First-principles data

With HSE06, we obtain for a neutral Br vacancy in HfNBr (Pmmn) (24-atom cell) a calculated max. energy gap near E_F of 2.026 eV, a calculated energy of the lowest unoccupied state relative to the highest occupied state of 0.788 eV, a total magnetization of the cell of 1 μ_B and a largest on-site spin moment of 0.166 μ_B. With HSEsol, we obtain for the strontium zirconium tin oxide Sr2ZrSnO6 (I4/m) a calculated max. energy gap near E_F of 5.797 eV and a calculated energy of the lowest unoccupied state relative to the highest occupied state of 5.797 eV. Calculations on Mg2GeSiN4 (Pc) with PBEsol yield a calculated max. energy gap near E_F of 3.343 eV and a calculated energy of the lowest unoccupied state relative to the highest occupied state of 3.343 eV. With HSE06@PBE, we obtain for Al_Pb (site 2 of 2) in lead tin iodide Pb2SnI6 (P3m1) (1 of 8 replaced) a calculated max. energy gap near E_F of 1.252 eV and a calculated energy of the lowest unoccupied state relative to the highest occupied state of 0.637 eV. With HSE03, we obtain for a neutral Cu-on-In antisite in delafossite CuInO2 (R-3m) (28-atom cell) a calculated max. energy gap near E_F of 0.860 eV, a calculated energy of the lowest unoccupied state relative to the highest occupied state of 0.608 eV, a total magnetization of the cell of 2 μ_B and a largest on-site spin moment of 0.873 μ_B. With HSE06@PBE, we obtain for CdBe3S3Se (P3m1) a calculated max. energy gap near E_F of 3.139 eV and a calculated energy of the lowest unoccupied state relative to the highest occupied state of 3.139 eV. With r2SCAN, we obtain for C substituting for N (next to 1 Ge and 2 Si) in GeSi5N8 (I-4) (1 in 16) a calculated max. energy gap near E_F of 2.150 eV and a calculated energy of the lowest unoccupied state relative to the highest occupied state of 1.682 eV. Calculations on v_Te^{0} in wurtzite magnesium telluride (P6_3mc) (periodic cell with 36 atoms) with r2SCAN yield a calculated max. energy gap near E_F of 1.853 eV and a calculated energy of the lowest unoccupied state relative to the highest occupied state of 1.853 eV. Experiment gives undoped MgTe (β, wurtzite, P63mc) a band gap of 3.49 eV (direct). With LDA, we obtain for Ga5AlP4As2 (P3m1) a calculated max. energy gap near E_F of 0.808 eV and a calculated energy of the lowest unoccupied state relative to the highest occupied state of 0.808 eV. With HSE06@PBE, we obtain for TaNbO5 (Pmm2) a calculated max. energy gap near E_F of 3.953 eV and a calculated energy of the lowest unoccupied state relative to the highest occupied state of 3.953 eV. Calculations on v_S^{0} (site 6 of 7) in cadmium zinc sulfide Cd6ZnS7 (P1) (periodic cell with 28 atoms) with PBEsol yield a calculated max. energy gap near E_F of 1.706 eV and a calculated energy of the lowest unoccupied state relative to the highest occupied state of 1.706 eV. Calculations on H_i^{0} in indium aluminum arsenide InAl2As3 (P3m1) (periodic cell with 54 atoms) with LDA yield a calculated max. energy gap near E_F of 0.794 eV and a calculated energy of the lowest unoccupied state relative to the highest occupied state of 0.000 eV. With WC, we obtain for YAlO3 (yttrium orthoaluminate) (R32) a calculated max. energy gap near E_F of 4.097 eV and a calculated energy of the lowest unoccupied state relative to the highest occupied state of 4.097 eV. Calculations on N substituting for O (site 2 of 2) in SrTiO3 (P4/mmm) (under +1.5% of biaxial strain in the (001) plane, 1 in 18) with HSE06 (remark: doubtful) yield a calculated max. energy gap near E_F of 1.781 eV. In experiments on undoped SrTiO3 (Pm-3m), the band gap is 3.22 eV. Calculations on Cs substituting for K in KNaMg2F6 (P4/mmm) (1 in 4) with r2SCAN yield a calculated max. energy gap near E_F of 7.604 eV and a calculated energy of the lowest unoccupied state relative to the highest occupied state of 7.604 eV. Calculations on a neutral Ge-on-Si antisite in Ge3Si3N8 (R3) (28-atom cell) with PBE0 yield a calculated max. energy gap near E_F of 5.052 eV and a calculated energy of the lowest unoccupied state relative to the highest occupied state of 5.052 eV.